Calculated properties

aqueous [TeO2(HO2)2(OH)2]²⁻, octahedral, singlet, ligand bound by 2 O, protonated at O ×2; ligand, in any protonation state: peroxide; ωB97M-V/SMD//B3LYP-D4 with no outer waters; WBI between Te and the ligand's donor O 0.44; Wiberg bond index between tellurium and the oxo oxygen 0.84; WBI(Te–OH) 0.54